Computed values

We ran GLLB-SC on a freestanding sheet of GeAs (germanium arsenide) (remark: doubtful) and found that its CBM effective mass is 0.26 m_0.
When orthorhombic ordered Ga0.75Al0.25P0.75Sb0.25 (space group Pmm2) is calculated with DFT (LDA) (remark: doubtful), the CBM effective mass is 0.17 m_0.